Calculated properties

Ba2UCuO6 (space group I4/m, no. 87)
functional: HSE06
maximum local spin moment: 0.741 μB

CoPd (space group P-6m2), (11-20) surface, 5.3 Å film
functional: HSE12s
maximum local spin moment: 2.629 μB

Ba3Hf2MnO9 (space group P-3m1, no. 164)
functional: AM05
maximum local spin moment: 2.608 μB

NaMgCuF6 (space group P312, no. 149)
functional: r2SCAN
maximum local spin moment: 1.228 μB

zircon GdVO4(100) slab, 10.8-Å-thick slab
functional: HSE06
maximum local spin moment: 6.939 μB

orthorhombic CuGeO3
functional: Hartree-Fock
remark: not the ground state
maximum local spin moment: 0.932 μB

Ba2MnB2O6(100) slab (space group C2/m, no. 12), 12.5-Å-thick slab
functional: HISS
remark: not the ground state
maximum local spin moment: 4.489 μB

MnCuSn2S6 (space group Pm, no. 6)
functional: HSE06
maximum local spin moment: 4.330 μB

SrReF6(001) slab (space group Fm-3m, no. 225), 13.0-Å-thick slab
functional: PBEsol
maximum local spin moment: 1.698 μB

MnBi2GeS6 (space group R3, no. 146)
functional: r2SCAN
remark: not the ground state; doubtful: the moment doesn't fit the electron count, so bands are partly filled on this k-mesh
maximum local spin moment: 3.440 μB

monoclinic MnGeO3(001) slab, 10.3-Å-thick slab
functional: LDA
remark: not the ground state
maximum local spin moment: 4.586 μB

Rb4Au2SbBi (space group Amm2, no. 38), Cd on the Au site, 1 in every 8 substituted
functional: RS-DDH
maximum local spin moment: 0.039 μB

BaRh2F12 (space group P-1, no. 2)
functional: rVV10
maximum local spin moment: 0.988 μB

VOBr2 (space group Immm, no. 71), two-dimensional crystal, 1L
functional: HSE06+D3(BJ)
maximum local spin moment: 0.904 μB

FePd8 (space group I4/mmm, no. 139), neutral Pd-site vacancy (next to 1 Fe and 11 Pd), calculated in a cell of 27 atoms
functional: HSEsol
maximum local spin moment: 3.842 μB

Mg4NiO5(100) slab (space group C2/m, no. 12), 12.8-Å-thick slab
functional: PBEsol
maximum local spin moment: 1.548 μB